DFT results

[r²SCAN] cubic In7Zn [Fm-3m], Ni dopant on a Zn site, 1 in 4: N(E) within ~0.4 eV of EF = 0.490 states/eV per atom
[PBEsol] wurtzite indium mononitride, Fe dopant on an In site, 1 in 18: ΔE_sub = 1.12 eV
[SevenNet-0 (machine-learned potential)] triclinic Cu3Nb2O8 [P-1] (remark: not the ground state): formation energy = -1.60 eV atom⁻¹
[LDA] cubic AlRhRuSi(110) surface [F-43m], 8.3 Å film: E_vac − EF = 5.16 eV
[SCAN+rVV10] rhombohedral In4MgMnS8 [R3m] (remark: not the ground state): largest local magnetic moment (spin contribution) = 4.414 μB
[r²SCAN] tetragonal Ge4Pd3RhY2 [P-4m2], neutral antisite Pd on the Ge sublattice (site 2 of 3), 40-atom cell, from the pure elements: defect formation enthalpy ΔHf = -0.31 eV
[SevenNet-0 (machine-learned potential)] tetragonal CoIrSc2 [P4/mmm], neutral Sc vacancy, 32-atom cell, from the pure elements: defect formation enthalpy ΔHf = 3.58 eV
[r2SCAN+rVV10+SOC] hexagonal LaPdSi(11-20) surface [P63/mmc], 8.4 Å film: E_vac − EF = 3.83 eV
[PBEsol] rhombohedral AgAl3Ni(11-20) surface [R3m], 7.1 Å film (remark: doubtful): N(E) within ~0.2 eV of EF = 0.512 states/eV per atom
[HSE06] rhombohedral Hg3Te5Zn2 [R3m]: mean atomic volume = 32.8 Å3/atom
[PBEsol+DMFT] tetragonal InIr4Ti3 [P4/mmm], Hg dopant on an In site, 1 in 4: largest local d moment surviving at long times in the paramagnet = 0.097 μB, max. instantaneous d moment = 1.563 μB
[vdW-DF3-opt2] rhombohedral V7Zn [R-3m], neutral vanadium vacancy (next to 13 V and 1 Zn), 32-atom cell: N(E) within ~0.4 eV of EF = 1.274 states/eV per atom